DFT results

The etch step (*O)3SiCl + HCl(g) + H2O(g) → (*O)2SiCl2 + *OH + H2O(g) (HCl breaking the Si-O back bond, with H2O as the proton's relay) on OH-terminated SiO$_{2}$(101) (α-cristobalite, single silanols, 4.9 OH nm⁻²) (computational cell spanning 1.63 nm² in the surface plane) was studied in transition-state theory on HSE06-D3(BJ)//r2SCAN+rVV10 with a ωB97M-V cluster correction (remark: r2SCAN+rVV10 missed its lab check on barriers; a higher saddle may lie on the way; a lower path may exist; a proton is already shared or passed in the adsorbed state), where its log base 10 of the per-second reaction rate constant of the adsorbed species at 25 °C equals -23.9, its log base 10 of the per-second reaction rate constant of the adsorbed species at 250 °C equals -7.8 and its log base 10 of the per-second reaction rate constant of the adsorbed species at 600 °C equals 0.8.

The reaction SnH2* → Sn* + H2(g) (elimination from an adsorbed fragment; the group's H leaves with one of its own H atoms) bridging neighbouring atoms of two dimers in one row (Ge and Ge) on otherwise H-covered Ge(001)-2×1 (2.56 nm² cell) was studied in transition-state theory on RPBE//r2SCAN+rVV10 (remark: not checked against measurements), where its log10 of the rate constant in s⁻¹ at 300 °C equals 1.0, its log10 of the rate constant in s⁻¹ at 400 °C equals 2.9 and its log10 of the rate constant in s⁻¹ at 500 °C equals 4.3.

The etch step (*N)2(*NH)SiF + HF(g) + HF(g) → (*N)(*NH)SiF2 + *NH + HF(g) (HF breaking the Si-N back bond (to *N), with a second HF as the proton's relay) on F/NH-terminated a-Si$_{3}$N$_{4}$ (4.3 F/nm², 4.3 NH/nm²) (fourfold-coordinated Si, initially 1.59 Å from F and 1.69/1.80/1.84 Å from its N neighbors, 1.80 Å bond dissociates, 1.16 nm² simulation cell) was studied in transition-state theory on RPBE//r2SCAN+rVV10 (remark: r2SCAN+rVV10 missed its lab check on barriers; its edge-sharing tetrahedra may be unusually reactive; one patch of a glass that a learned potential made; one site of one small amorphous model; the surface is metastable, as it has a lower form), where its log base 10 of the per-second reaction rate constant of the adsorbed species at 25 °C equals -12.9, its log base 10 of the per-second reaction rate constant of the adsorbed species at 250 °C equals -2.4 and its log base 10 of the per-second reaction rate constant of the adsorbed species at 600 °C equals 3.1.